At the r²SCAN level, an In atom (bonded to 4 O; 3.84 Å from the defect) at an O vacancy (charge +2; the missing O was bonded to 4 Zn; nearest metals Zn at 1.8 Å, Zn at 1.9 Å, Zn at 2.0 Å, Zn at 2.1 Å and Zn at 3.0 Å) in amorphous In-Zn oxide (In:Zn = 1:3) (remark: not checked against measurements; a learned potential made the glass; without the cell's charged background, about 0.2 eV higher per unit of positive charge; with the core hole its sign may differ) shows an initial-state In 1s binding-energy shift (relative to its element's mean in the defect-free film) of 0.42 eV and an initial-state In 1s binding-energy shift (relative to the same atom without the defect) of -0.05 eV.
At the r²SCAN level, an In atom (bonded to 5 O; to 6 O without the defect; 3.27 Å from the defect) at interstitial H (charge +1; as a hydroxyl; nearest metals In at 2.7 Å, Zn at 2.9 Å, In at 3.0 Å, Zn at 3.0 Å and In at 3.0 Å) in a-InGaZnO (In:Ga:Zn = 2:2:1) (remark: not checked against measurements; a learned potential made the glass; includes a lasting rearrangement of the glass; without the cell's charged background, about 0.2 eV higher per unit of positive charge; with the core hole its sign may differ) shows an initial-state In 1s binding-energy shift (relative to its element's mean in the defect-free film) of -0.36 eV and an initial-state In 1s binding-energy shift (relative to the same atom without the defect) of -0.23 eV.
According to r²SCAN, an In atom (bonded to 6 O; 3.15 Å from the defect) at interstitial H (charge +1; as a hydroxyl; nearest metals Ga at 2.4 Å, In at 2.6 Å, Ga at 2.7 Å, Ga at 2.7 Å and In at 3.2 Å) in a-InGaZnO (In:Ga:Zn = 3:2:1) (remark: not checked against measurements; a learned potential made the glass; without the cell's charged background, about 0.2 eV higher per unit of positive charge; with the core hole its sign may differ) has an initial-state In 1s binding-energy shift (relative to its element's mean in the defect-free film) of 0.05 eV and an initial-state In 1s binding-energy shift (relative to the same atom without the defect) of 0.08 eV.
According to r²SCAN, an In atom (bonded to 6 O; to 5 O without the defect; 3.85 Å from the defect) at interstitial H (charge -1; as a hydroxyl; nearest metals Zn at 2.4 Å, Zn at 2.4 Å, Zn at 2.4 Å, Zn at 2.4 Å and In at 2.5 Å) in amorphous In-Zn-O with In:Zn = 1:2 (remark: not checked against measurements; a learned potential made the glass; it may ionize in a larger cell; metals trap two of the electrons, and in HSE06 such forms are almost never as stable as charge +1; without the cell's charged background, about 0.2 eV higher per unit of positive charge; with the core hole its sign may differ) has an initial-state In 1s binding-energy shift (relative to its element's mean in the defect-free film) of -0.55 eV and an initial-state In 1s binding-energy shift (relative to the same atom without the defect) of -0.18 eV.
According to r²SCAN, an In atom (bonded to 6 O; 2.92 Å from the defect) at interstitial H (charge +1; as a hydroxyl; nearest metals In at 2.5 Å, In at 2.6 Å, In at 2.8 Å, In at 2.9 Å and Ga at 3.1 Å) in a-InGaZnO (In:Ga:Zn = 2:3:1) (remark: not checked against measurements; a learned potential made the glass; without the cell's charged background, about 0.2 eV higher per unit of positive charge; with the core hole its sign may differ) has an initial-state In 1s binding-energy shift (relative to its element's mean in the defect-free film) of -0.71 eV and an initial-state In 1s binding-energy shift (relative to the same atom without the defect) of 0.15 eV.
At the r²SCAN level, an In atom (bonded to 6 O; 2.74 Å from the defect) at an O vacancy holding two H (charge +2; as one H on metal and a hydroxyl; the missing O was bonded to 2 In and 2 Zn; nearest metals Zn at 2.2 Å, In at 2.2 Å, Zn at 2.3 Å, In at 2.6 Å and In at 2.9 Å) in amorphous In-Zn-O with In:Zn = 2:1 (remark: not checked against measurements; a learned potential made the glass; includes a lasting rearrangement of the glass; without the cell's charged background, about 0.2 eV higher per unit of positive charge; with the core hole its sign may differ) shows an initial-state In 1s binding-energy shift (relative to its element's mean in the defect-free film) of -0.06 eV and an initial-state In 1s binding-energy shift (relative to the same atom without the defect) of 0.09 eV.
According to r²SCAN, an In atom (bonded to 6 O; 3.76 Å from the defect) at interstitial H (charge +1; as a hydroxyl; nearest metals Zn at 2.4 Å, In at 2.7 Å, In at 2.8 Å, In at 3.0 Å and In at 3.5 Å) in amorphous In-Zn-O with In:Zn = 5:1 (remark: not checked against measurements; a learned potential made the glass; without the cell's charged background, about 0.2 eV higher per unit of positive charge; with the core hole its sign may differ) has an initial-state In 1s binding-energy shift (relative to its element's mean in the defect-free film) of -0.44 eV and an initial-state In 1s binding-energy shift (relative to the same atom without the defect) of -0.04 eV.
According to r²SCAN, an In atom (bonded to 5 O; 3.53 Å from the defect) at interstitial H (charge -1; as H on metal; nearest metals In at 1.9 Å, In at 2.0 Å, Ga at 3.2 Å, Ga at 3.2 Å and In at 3.5 Å) in amorphous In-Ga-O with In:Ga = 1:2 (remark: not checked against measurements; a learned potential made the glass; usually not the lowest form at this charge; includes a lasting rearrangement of the glass; without the cell's charged background, about 0.2 eV higher per unit of positive charge; with the core hole its sign may differ) has an initial-state In 1s binding-energy shift (relative to its element's mean in the defect-free film) of -0.08 eV and an initial-state In 1s binding-energy shift (relative to the same atom without the defect) of 0.14 eV.